First-principles data

rev-vdW-DF2 gives WP4 in C2/c a magnetization M of 0.0 μB per atom.